When the point defect N_{Ga} in CuAu-ordered AlGaN2 (Δμ at the growth limit of lowest defect ΔH_f) is calculated with r2SCAN with HSE06 band edges, the formation energy with the Fermi level at midgap is 9.21 eV.
When the point defect Zr_{La} in cubic La2O3 (Wyckoff 8a (0, 0, 0), at the chemical potential limit that most favors the defect) is calculated with r2SCAN with HSE06 band edges, the formation energy with the Fermi level at midgap is -0.97 eV.
We ran HSE06 on the point defect v_{Se} in trigonal Mg2SeS (P3m1, no. 156) and found that its E(2+/+) - E_VBM is 2.03 eV, its E_CBM - E(2+/+) is 1.82 eV, its E(+/0) - E_VBM is 2.13 eV and its donor ionization energy (+/0) is 1.72 eV.
We ran r2SCAN on a neutral Au vacancy in Sc8PtAu2 (C2/m) (Au-rich) and found that its formation energy before relaxation is 3.90 eV and its change in net magnetic moment is 0.4 Bohr magnetons.
We ran r2SCAN with HSE06 band edges on the point defect Si_{i} in monoclinic Al2Si2O7 (C2/c, no. 15) and found that its E(2+/0) - E_VBM is 4.50 eV, its E_CBM - E(2+/0) is 2.68 eV, its acceptor ionization energy (0/−) is 4.98 eV, its E_CBM - E(0/−) is 2.20 eV, its E(−/2−) - E_VBM is 5.86 eV and its E_CBM - E(−/2−) is 1.33 eV.
When the point defect K_{Ba} in orthorhombic GaInBa2O5 (Imma, no. 74) (Δμ at the growth limit of lowest defect ΔH_f) is calculated with r2SCAN with HSE06 band edges (remark: further charges may be stable), the formation energy with the Fermi level at midgap is 0.29 eV.
We ran HSE06 on the (100) surface of Ag2SiTe3 (P21/c) (ending in AgTe over Ag, from the bulk band edges) and found that its ionization energy is 5.33 eV.
We ran r2SCAN+rVV10 with HSE06 band edges on Li on Cd's site in HgCd2S3 (Cc) (site 4a at 0.5 0.08 0.5) (remark: further charges may be stable) and found that its E(+/−) - E_VBM is 0.15 eV and its E_CBM - E(+/−) is 1.38 eV.
We ran r2SCAN on the (100) surface of EuPdCd (Pnma) (ending in Eu over Cd) and found that its sphere-integrated magnetic moment of the topmost europium atoms is 6.92 Bohr magnetons.
When monoclinic Mn3Zn3O8 (20-1) (C2/m, no. 12) (Zn termination above Zn and O, from the bulk band edges) is calculated with HSE06, the ionization energy is 6.20 eV.
When the point defect Cl_{O} in tetragonal TiMg2O4 (P4122, no. 91) (Wyckoff 8d, x = 0.03, y = 0.26, z = 0.75) is calculated with r2SCAN with HSE06 band edges (remark: further charges may be stable), the zero-phonon line energy E_ZPL for capture of a hole by the defect with charge 0 is 3.98 eV, the reorganization energy for hole capture by the q = 0 defect is 1.05 eV, the average vibrational quantum for hole capture by a center of charge 0 is 72 meV, the lower bound on the electron–phonon coupling strength (Huang–Rhys S) for hole capture at defect charge 0 is 14.6, the classical barrier for nonradiative hole capture in charge state 0 is 2.05 eV and the E_em (radiative h⁺ capture, initial charge 0) is 2.93 eV.
We ran r2SCAN with HSE06 band edges on the point defect Nd_{Ga} in orthorhombic GaNdBaO4 (P212121, no. 19) and found that its number of unpaired spins in the +2 charge state (4f electrons not counted) is 0.00, its number of unpaired spins in the +1 charge state (4f electrons not counted) is 1, its number of unpaired spins in the 0 charge state (4f electrons not counted) is 0.00 and its number of unpaired spins in the -2 charge state (4f electrons not counted) is 0.00.
When the (100) surface of YGe (Pnma) (ending in Y over Ge) is calculated with r2SCAN, the surface relaxation Δz of the outer Y atoms (relative to the slab center, outward positive) is -0.24 Å.
When the point defect Sr_{Ag} in orthorhombic AgK2Sb (Cmcm, no. 63) is calculated with r2SCAN+rVV10 with HSE06 band edges (remark: further charges may be stable), the no. of unpaired electrons for defect charge +1 is 0.00 and the no. of unpaired electrons for defect charge 0 is 1.
When the point defect Mg_{i} in triclinic MgCaP2O7 (P-1, no. 2) (Δμ at the growth limit of lowest defect ΔH_f) is calculated with r2SCAN with HSE06 band edges (remark: further charges may be stable), the formation energy with the Fermi level at midgap is 2.98 eV.
When beta-tridymite SiO2 (P63/mmc, no. 194) is calculated with r2SCAN, the computed band-gap energy is 6.06 eV. In the lab, SiO2 (quartz, P3121) shows a band gap of 9.0 eV (approximate).